DFT results

HSE06 hybrid DFT run on BaPt2Ga2(100) surface in P4/nmm, 8.9 Å thin film (remark: doubtful: it includes the strain energy of another functional's geometry) finished: γ_surf = 0.74 J/m^2
PET-OMAD-S (machine-learned potential) run on Mg4YPt2(001) surface in P4_2/mnm, 11.1 Å thin film finished: γ_surf = 1.05 J/m^2
HSE06 hybrid DFT run on MnHfSb2(10-10) surface in P-3m1, 13.7 Å thin film (remark: doubtful: it includes the strain energy of another functional's geometry) finished: γ_surf = 0.84 J/m^2
DFT (PBEsol) run on Y8ZnAl2(010) surface in C2/m, 7.6 Å thin film finished: γ_surf = 1.15 J/m^2
r2SCAN meta-GGA run on Hf4TiC2N3(001) surface in Immm, 7.9 Å thin film finished: γ_surf = 4.13 J/m^2
SCAN+rVV10 run on GeO2 in C2/m, (110) surface, 11.3 Å film (remark: doubtful: it includes the strain energy of another functional's geometry) finished: γ_surf = 2.12 J/m^2
PET-OMat-S (machine-learned potential) run on Sc2RuNi(110) surface in P4/mmm, 6.7 Å thin film finished: γ_surf = 1.64 J/m^2
optB86b-vdW run on ordered CdS0.5Se0.5(110) surface in I4_1/amd, 7.8 Å thin film (remark: doubtful: it includes the strain energy of another functional's geometry) finished: γ_surf = 0.69 J/m^2
DFT (PBEsol) run on RbAgInCl6(100) surface in C2, 13.8 Å thin film finished: γ_surf = 0.11 J/m^2
PET-MAD-S 1.6 (machine-learned potential) run on ordered Ta0.75Nb0.25N(100) surface in Imm2, 4.4 Å thin film finished: γ_surf = 3.37 J/m^2
SevenNet-0 (machine-learned potential) run on Sn4SbP2(10-11) surface in R-3m, 10.5 Å thin film finished: γ_surf = 0.19 J/m^2
HSE06 hybrid DFT run on Y2Ni2Ga(100) surface in Immm, 8.3 Å thin film (remark: doubtful: it includes the strain energy of another functional's geometry) finished: γ_surf = 1.42 J/m^2
HSE06 hybrid DFT run on CaAg2GaS4 in I-42m, (100) surface, 13.6 Å film (remark: doubtful: it includes the strain energy of another functional's geometry) finished: γ_surf = 0.32 J/m^2
rMS-RPBEl run on Zr4N5(001) surface in C2/m, 13.6 Å thin film (remark: doubtful: it includes the strain energy of another functional's geometry) finished: γ_surf = 1.16 J/m^2
vdW-DF3-opt1 run on YSbS3 in P21/m, (010) surface, 8.1 Å film (remark: doubtful: it includes the strain energy of another functional's geometry) finished: γ_surf = 0.70 J/m^2
DFT (PBEsol) run on TaNb2Al(110) surface in P4/mmm, 11.9 Å thin film finished: γ_surf = 2.34 J/m^2
DFT (PBEsol) run on dicopper tin trisulfide(010) surface in Imm2, 22.8 Å thin film finished: γ_surf = 0.37 J/m^2
r2SCAN+SOC run on Sc3GeS2(001) surface in Immm, 16.7 Å thin film (remark: doubtful: it includes the strain energy of another functional's geometry) finished: γ_surf = 1.14 J/m^2
HSE03 run on SrPdP(11-20) surface in P6_3/mmc, 10.2 Å thin film (remark: doubtful: it includes the strain energy of another functional's geometry) finished: γ_surf = 1.08 J/m^2
HISS run on ordered In0.5Al0.5Se(010) surface in Cc, 13.0 Å thin film (remark: doubtful: it includes the strain energy of another functional's geometry) finished: γ_surf = 0.21 J/m^2
HSE06 hybrid DFT run on LuAuSi(11-20) surface in P-6m2, 4.3 Å thin film (remark: doubtful: it includes the strain energy of another functional's geometry) finished: γ_surf = 1.51 J/m^2
HSE12s run on W3RuIr2(101) surface in P4/mmm, 8.0 Å thin film (remark: doubtful: it includes the strain energy of another functional's geometry) finished: γ_surf = 3.62 J/m^2
DFT (PBEsol) run on BaCdOPo(11-20) surface in P6_3mc, 11.1 Å thin film finished: γ_surf = 0.33 J/m^2
HSE06 hybrid DFT run on HfAlC2 in P4/mmm, (110) surface, 13.5 Å film (remark: doubtful: it includes the strain energy of another functional's geometry) finished: γ_surf = 1.32 J/m^2